When a Zn atom (neighbours O at 1.84, 1.87 and 1.94 Å; nearest metal Ga at 2.71 Å; 2.36 Å from the defect) at an O vacancy (charge +2; the missing O was bonded to 1 In, 1 Ga and 1 Zn; nearest metals In at 2.3 Å, Zn at 2.4 Å, Ga at 2.7 Å, Zn at 2.9 Å and Zn at 3.5 Å) in low-density amorphous InGaZnO4 (4.75 g/cm³) is calculated with DFT (r2SCAN) (remark: not checked against measurements; a learned potential made the glass; includes a lasting rearrangement of the glass; without the cell's charged background, about 0.2 eV higher per unit of positive charge; with the core hole its sign may differ), the initial-state Zn 1s binding-energy shift (relative to its element's mean in the defect-free film) is 0.95 eV and the initial-state Zn 1s binding-energy shift (relative to the same atom without the defect) is 1.32 eV.